[r2SCAN] monoclinic CaLaO(O2)F in Cm, no. 8: V/N = 14.8 Å3/atom
[r2SCAN+U] monoclinic Lu3BiMo2O12 in P2, no. 3: V/N = 12.3 Å3/atom